Simulation summary

[r²SCAN] monoclinic AuGa intermetallic in P2₁/m, No. 11: theoretical electronic band gap = 0.00 eV [experimental value: AuGa (B31): band gap 0 eV (a metal, no gap)]
[r²SCAN] monoclinic Cd₂Zn intermetallic in C2/m, No. 12: average volume per atom = 19.8 Å^3/atom
[r²SCAN] trigonal MgKPCl₆ in P312, No. 149, +3.6% equibiaxial strain in (101̄0) (remark: without LO-TO splitting): ω_max(Γ) = 370 1/cm
[GGA-PBEsol] tetragonal scheelite VBiO₄, +3% equibiaxial strain in (110): strain energy Es = 13.91 meV atom⁻¹, avg. in-plane stress (+ = tension) = 5.624 GPa
[GGA-PBEsol] tetragonal zirconium tantalum titanium germanide Zr₄Ta₃TiGe₄ in I4̄2m, No. 121: density of states N(E) averaged over approximately EF ± 0.4 eV = 0.530 states/eV per atom, modulus of rigidity (Hill average) = 70.92 GPa, VRH Young's modulus = 185.1 GPa, C11 = 344.4 GPa, C12 = 38.66 GPa, C13 = 83.24 GPa
[r²SCAN] trigonal lanthanum lutetium oxide La₃LuO₆ in P3m1, No. 156, +3.6% uniaxial deformation along [0001], cell otherwise fixed: average nearest-neighbor distance ⟨dNN⟩ = 2.367 Å, shortest Lu nearest-neighbour distance = 2.180 Å, largest Lu–ligand distance in the first coordination shell = 2.264 Å
[GGA-PBEsol] orthorhombic Nb₃Mo intermetallic in Cmcm, No. 63: density of states N(E) averaged over approximately EF ± 0.2 eV = 1.045 states/eV per atom, modulus of rigidity (Hill average) = 41.34 GPa, VRH Young's modulus = 116.2 GPa, Poisson's ratio νH in the Hill approximation = 0.406, aggregate compressional wave velocity VP = 5.316 km/s, vt (polycrystal) = 2.115 km/s
[GGA-PBEsol] monoclinic MnSbO₂I in P2₁/m, No. 11 (remark: not the ground state): lowest ω_opt(Γ) (< 0 if imaginary) = 50.71 1/cm
[PBEsol+D3(BJ)] MgGa2GeN4 in I-42m (remark: doubtful: it includes the strain energy of another functional's geometry): formation enthalpy = -0.73 eV atom⁻¹
[PET-OMat-S (machine-learned potential)] orthorhombic K₂TeS₂ in Cmc2₁, No. 36 (remark: without LO-TO splitting): ω_max(Γ) = 323 1/cm
[HSE06] trigonal Pb₂Cd₄SSe₅ in P3m1, No. 156, in the Cd₄Hg₂SSe₅ lattice: theoretical min. direct gap = 1.925 eV
[HSE06] tetragonal BaPt₂Al₂ intermetallic in I4/mmm, No. 139: density of states N(E) averaged over approximately EF ± 0.2 eV = 0.380 states/eV per atom